Simulation summary

Within rigid-ion Morse (force field), Ba3Ti2O7 (Fmm2) (+2% biaxial strain in the (001) plane, other dimensions held) (remark: doubtful) is found to have a strain energy per atom of 10.15 meV per atom and an avg. in-plane stress (+ = tension) of 5.392 GPa.
Within PET-MAD-S 1.6 (machine-learned potential), NbTaS8 (P422) (applied [100]–[001] shear of +3.6%) is found to have a strain energy per atom of 3.398 meV per atom and a τ_shear of 1.584 GPa.
Within Stillinger-Weber (force field), ZnHgS2 (P3m1) (+0.8% uniaxial deformation along [0001]) is found to have a strain energy per atom of 0.380 meV per atom and a stress along the uniaxial loading direction (positive for tension) of 0.671 GPa.
Within DFT-PBEsol, Zr3HfO8 (Amm2) ((010) in-plane biaxial strain of +3%) is found to have a strain energy per atom of 15.59 meV per atom and an avg. in-plane stress (+ = tension) of 7.195 GPa.
SiGe (P3m1) (+1.5% uniaxial strain along [0001]) was studied in PW91, where its strain energy per atom equals 2.617 meV per atom and its stress along the uniaxial loading direction (positive for tension) equals 2.507 GPa.
TiZrO4 (I-4m2) ((001) in-plane biaxial strain of +1.5%) was studied in AM05, where its strain energy per atom equals 4.657 meV per atom and its avg. in-plane stress (+ = tension) equals 3.809 GPa.
2H-SnS2 (-3% [11-20] uniaxial strain, lateral dimensions fixed) was studied in PBE+rVV10L, where its strain energy per atom equals 8.684 meV per atom and its stress along the uniaxial loading direction (positive for tension) equals -4.046 GPa.
In5CdLi6 (P3m1) (biaxially strained by -2.4% in the (0001) plane, cell otherwise fixed) was studied in DFT-PBEsol, where its strain energy per atom equals 9.441 meV per atom and its avg. in-plane stress (+ = tension) equals -3.186 GPa.